Within HSE06-D3(BJ)//r2SCAN+rVV10, an inhibitor layer of pinacolborane (bound by HBpin + H* → BC6H12O2* + H2) on non-crystalline HfO2 with 6.7 surface OH groups per square nanometer (lateral cell area: 1.19 nm²) (remark: r2SCAN+rVV10 missed its lab check on layers' densities and losses; one patch of a glass that a learned potential made; sensitive to the site) is found to have a reaction energy per added molecule (from 0 to 0.8 per nm²) of -1.87 eV, a reaction energy per added molecule (from 0.8 to 1.7 per nm²) of -1.65 eV and a reaction energy per added molecule (from 1.7 to 2.5 per nm²) of -1.50 eV.